| formula | symmetry | case | experiment | theory | remark | result |
|---|---|---|---|---|---|---|
| Li5Fe2Mn5O12 | C2 | - | - | PBE+U | - | E_form -2.0 eV/atom |
| WMoSe4 | Pmmn | -1% uniaxial strain along [010] | - | GFN1-xTB (tight binding) | without LO-TO splitting | highest Γ-point phonon frequency 306 cm-1 |
| orthorhombic Al₅Ti₃ | Pmmm | -1.5% biaxial strain in the (001) plane | - | GGA-PBE | - | DOS within ~0.2 eV of E_F 0.598 states/eV per atom; elastic strain energy 5.378 meV/atom; average in-plane stress (tensile positive) -3.426 GPa |
| WMoS3Se | P3m1 | - | - | GFN1-xTB (tight binding) | - | calculated bandgap energy 0.7 eV |
| WVS2Se2 | - | sheet, on the lattice of WMoS2Se2 | - | revPBE | - | net magnetization 0.0 μ_B/atom |
| rhombohedral FeIrSr₃O₆ | R3̄c | - | - | PBE+U | - | maximum local spin moment 4.180 μ_B |
| orthorhombic HfCa₂O₄ | Pbam | - | - | BLYP | - | hole eff. mass (directional harmonic avg.) 1.496 m_e |
| hexagonal SiSn | P6₃mc | - | - | GGA-PBEsol | - | E_form 0.2 eV/atom |
| rhombohedral GaBiSe₂Te | R3m | - | - | PBE+D3(BJ) | - | density 7.056 g cm⁻³; average nearest-neighbor distance 2.797 angstrom; a-axis lattice constant 4.043 angstrom; cell parameter along the c axis 28.14 angstrom; average nearest-neighbor distance at the 6-coordinate Bi site 2.947 angstrom |
| orthorhombic Ti₂AlLiO₆ | Pmm2 | at 3 GPa | - | GGA-PBE | doubtful | hole eff. mass (directional harmonic avg.) 2.340 m_e |
| trigonal W₂SSe₃ | P3m1 | - | - | optB88-vdW | - | calculated bandgap energy 0.9 eV |
| 1T-HfSe₂ | - | +1% biaxial strain in the (0001) plane | - | LDA | - | min. optical phonon freq. at Γ (imag. as negative) 100.7 cm-1 |
| trigonal Nb₂TaN₃ | P3̄m1 | - | - | MACE-MPA-0 (machine-learned potential) | - | volume 11 Å³ per atom |
| TiN | - | - | shear modulus 210 GPa (polycrystal, 298 K), Young's modulus 450 GPa (298 K), C11 631 GPa (cubic), C12 165 GPa (cubic) | LDA | - | DOS within ~0.2 eV of E_F 0.396 states/eV per atom; average v_F 7.389 10⁵ m/s; Voigt–Reuss–Hill shear modulus 211.8 GPa; Hill-averaged Young's modulus 521.7 GPa; c11 695.7 GPa; c12 138.4 GPa |
| trigonal In₃TlN₄ | P3m1 | - | - | SevenNet-0 (machine-learned potential) | - | Voigt–Reuss–Hill shear modulus 42.10 GPa; Hill-averaged Young's modulus 111.5 GPa; c11 168.9 GPa; c12 85.30 GPa; c13 68.43 GPa; c33 172.8 GPa |
| tetragonal SnTiSr₂O₆ | P4/m | - | - | GGA-PBE | - | electron effective mass m* 0.45 m_e |
| tetragonal AuHf₂ | I4/mmm | - | - | GGA-PBE | without LO-TO splitting | highest Γ-point phonon frequency 162 cm-1 |
| δ-Ga₃Ni₅ | - | -1% uniaxial strain along [001] | - | PET-OMAD-S (machine-learned potential) | - | elastic strain energy 0.515 meV/atom; uniaxial stress (tension positive) -1.448 GPa |
| tetragonal ZrHfN₂ | P4/mmm | - | - | GGA-PBE | - | volume 12 Å³ per atom |
| tetragonal PdPt₂Co₃ | P4/mmm | -1.6% uniaxial strain along [110] | - | GGA-PBEsol | - | DOS within ~0.2 eV of E_F 1.117 states/eV per atom; spin polarization near E_F -67.32 %; maximum local spin moment 1.846 μ_B; uniaxial stress (tension positive) -3.380 GPa |
| cubic CdMoCs₂F₆ | Fm3̄m | - | - | MACE-MPA-0 (machine-learned potential) | - | volume 21 Å³ per atom |
| tetragonal TiHfS₄ | P4̄m2 | - | - | MACE-MPA-0 (machine-learned potential) | - | min. optical phonon freq. at Γ (imag. as negative) 25.50 cm-1 |
| monoclinic Ge₃SiO₈ | P2 | - | - | GGA-PBE | - | shortest O nearest-neighbour distance 1.803 angstrom; longest O bond length in the first coordination shell 1.986 angstrom |
| orthorhombic TaS₂ | Pnnm | on the lattice of RuS2 | - | GGA-PBEsol | - | calculated bandgap energy 0.0 eV |
| tetragonal AlCuO₂ | P4mm | - | - | r²SCAN | - | DOS within ~0.2 eV of E_F 0.211 states/eV per atom; average v_F 1.664 10⁵ m/s |
| phi-In₂Ag | - | - | - | LDA | - | DOS within ~0.2 eV of E_F 0.398 states/eV per atom |
| hexagonal PtVSi | P6̄2m | - | - | r2SCAN+rVV10 | not the ground state | net magnetization 0.5 μ_B/atom |
| monoclinic Mn₂CaO₄ | C2/c | - | - | HSEsol | - | calculated bandgap energy 3.8 eV |
| monoclinic SnSSe | Cc | - | - | PBE+D3 | doubtful: it relaxed to a cell whose proportions differ from the given one's by over 8% | configurational energy (I212121 ordering taken as zero) -1.740 meV/atom |
| beta-Zr | Im-3m | - | - | r²SCAN | - | DOS within ~0.2 eV of E_F 1.768 states/eV per atom; average v_F 4.095 10⁵ m/s |
| orthorhombic InSc₆YN₈ | Pmm2 | - | - | GGA-PBE | doubtful: the gap is so narrow that the bands may be inverted | hole eff. mass (directional harmonic avg.) 0.394 m_e |
| monoclinic ZnMgCl₄ | C2/m | +1.6% biaxial strain in the (100) plane, other dimensions held | - | MACE-MPA-0+D3(BJ) (machine-learned potential) | - | min. optical phonon freq. at Γ (imag. as negative) 85.35 cm-1 |